{"compound": "non-crystalline HfO2 with 6.7 surface OH groups per square nanometer", "system": "reaction C3H3N2* + H* → imidazole at a full inhibitor layer of imidazole (bound by imidazole + OH* → C3H3N2* + H2O; 3.3 per nm²), lateral cell area: 1.19 nm²", "method": "optB88-vdW//r²SCAN+rVV10", "remark": "r2SCAN+rVV10 missed its lab check on layers' densities and losses; one patch of a glass that a learned potential made; other bonds change too", "energy of reaction to the adsorbed products [eV]": -0.27, "reaction energy to the separated products [eV]": 1.77, "gaseous product desorption energy [eV]": 2.04}